Computed values

HSE06 (relaxed in HSE06) gives O interstitial in amorphous In-Ga-Zn-O (In:Ga:Zn = 1:1:4) (average over sites) (remark: a learned potential made the glass; not checked against measurements, and a related check on crystals missed) a (0/−1) charge transition level below the CBM of 0.69 eV, a (0/−2) charge transition level above the VBM of 1.36 eV, a (0/−1) charge transition level above the VBM of 1.73 eV, a (−1/−2) charge transition level below the CBM of 1.41 eV and a (−1/−2) charge transition level above the VBM of 1.01 eV.